Computed values

We ran r2SCAN meta-GGA on brittle cleavage parallel to the (100) crystallographic plane of titanium monosilicide (No. 62) (FeB-type structure, axes b < c < a, cut between atomic planes 0.96 Å apart, with Ti outermost on both sides) (remark: r2SCAN probably overstates the clean faces' magnetism) and found that its tensile stress across the cleavage plane when rigidly opened by 0.15 Å is 15.6 GPa, its tensile stress across the cleavage plane when rigidly opened by 0.3 Å is 24.7 GPa, its tensile stress across the cleavage plane when rigidly opened by 0.45 Å is 29.4 GPa, its tensile stress across the cleavage plane when rigidly opened by 0.6 Å is 31.1 GPa, its tensile stress across the cleavage plane when rigidly opened by 0.66 Å is 31.2 GPa and its tensile stress across the cleavage plane when rigidly opened by 0.8 Å is 30.6 GPa.

We ran r2SCAN meta-GGA on cleavage on the (100) plane of TiAl (P4/mmm) (L10 structure, cut between atomic planes 1.99 Å apart, with Ti and Al outermost on both sides) (remark: r2SCAN probably overstates the clean faces' magnetism) and found that its tensile stress across the cleavage plane when rigidly opened by 0.15 Å is 10.3 GPa, its tensile stress across the cleavage plane when rigidly opened by 0.3 Å is 16.9 GPa, its tensile stress across the cleavage plane when rigidly opened by 0.45 Å is 20.0 GPa, its tensile stress across the cleavage plane when rigidly opened by 0.6 Å is 21.9 GPa, its tensile stress across the cleavage plane when rigidly opened by 0.71 Å is 22.5 GPa and its tensile stress across the cleavage plane when rigidly opened by 0.8 Å is 22.1 GPa.

When cleavage on the (211) plane of LiF (Fm-3m) (cut between atomic planes 0.81 Å apart, with Li and F outermost on both sides) is calculated with r2SCAN meta-GGA, the tensile stress across the cleavage plane when rigidly opened by 0.15 Å is 10.2 GPa, the tensile stress across the cleavage plane when rigidly opened by 0.3 Å is 16.3 GPa, the tensile stress across the cleavage plane when rigidly opened by 0.45 Å is 19.9 GPa, the tensile stress across the cleavage plane when rigidly opened by 0.6 Å is 21.6 GPa, the tensile stress across the cleavage plane when rigidly opened by 0.68 Å is 21.5 GPa and the tensile stress across the cleavage plane when rigidly opened by 0.8 Å is 21.4 GPa.

When brittle cleavage parallel to the (100) crystallographic plane of vanadium trialuminide (No. 139) (D022 structure, cut between atomic planes 1.87 Å apart, with V and Al outermost on both sides) is calculated with r2SCAN meta-GGA (remark: r2SCAN probably overstates the clean faces' magnetism), the tensile stress across the cleavage plane when rigidly opened by 1.05 Å is 21.9 GPa, the tensile stress across the cleavage plane when rigidly opened by 1.4 Å is 16.8 GPa, the tensile stress across the cleavage plane when rigidly opened by 1.9 Å is 7.45 GPa, the tensile stress across the cleavage plane when rigidly opened by 2.6 Å is 2.59 GPa and the tensile stress across the cleavage plane when rigidly opened by 3.6 Å is 0.85 GPa.